crystal  symmetry  system  functional  result
trigonal Ta₂TiCo₉  P-3m1  +3% (0001) biaxial strain, out-of-plane dimension fixed  EAM (force field)  elastic strain energy 29.80 meV/atom; direction-averaged in-plane stress σip (positive for tension) 11.89 GPa
tetragonal FeCoNi₂  P4/mmm  biaxial ε∥ = -2%, (001) plane  MEAM (force field)  elastic strain energy 8.763 meV/atom; direction-averaged in-plane stress σip (positive for tension) -6.371 GPa
rhombohedral FeAuF₆  R-3  +1.6% (10-10) biaxial strain, out-of-plane dimension fixed  MACE-MPA-0 (machine-learned potential)  elastic strain energy -4.392 meV/atom; direction-averaged in-plane stress σip (positive for tension) 0.850 GPa
tetragonal AlP  P4₂/mnm  [001] axis strained uniaxially by +3%  DFT (PBEsol)  elastic strain energy 6.957 meV/atom; tension-positive uniaxial stress 3.471 GPa
tetragonal B₂NP  P-4m2  biaxial ε∥ = -1.2%, (110) plane  DFT (PBEsol)  elastic strain energy 4.354 meV/atom; direction-averaged in-plane stress σip (positive for tension) -6.828 GPa
rhombohedral Mg₂STe  R3m  biaxial ε∥ = +3%, (0001) plane  DFT (r2SCAN)  elastic strain energy 12.60 meV/atom; direction-averaged in-plane stress σip (positive for tension) 2.365 GPa
cinnabar-type HgO  -  [0001] axis strained uniaxially by +1.6%  r2SCAN+D3(BJ)  elastic strain energy 0.667 meV/atom; tension-positive uniaxial stress 0.844 GPa
rhombohedral Ag₂ZrCl₆  R-3  biaxial ε∥ = -2%, (0001) plane  r2SCAN+D3(BJ)  elastic strain energy 2.346 meV/atom; direction-averaged in-plane stress σip (positive for tension) -0.774 GPa
rock-salt BaO  Fm-3m  biaxial ε∥ = -2.4%, (001) plane  r2SCAN+D4  elastic strain energy 13.26 meV/atom; direction-averaged in-plane stress σip (positive for tension) -4.239 GPa
tetragonal RbCsMgBrCl₃  I4mm  +3% (001) biaxial strain, out-of-plane dimension fixed  DFT (r2SCAN)  elastic strain energy 8.344 meV/atom; direction-averaged in-plane stress σip (positive for tension) 1.289 GPa
hexagonal BaBr₂  -  [1-100] axis strained uniaxially by +3%  TM  elastic strain energy 3.142 meV/atom; tension-positive uniaxial stress 1.028 GPa
chloromagnesite (MgCl₂)  -  applied [1-100]–[11-20] shear of +5.4%  optPBE-vdW  elastic strain energy 5.489 meV/atom; σ_shear 1.421 GPa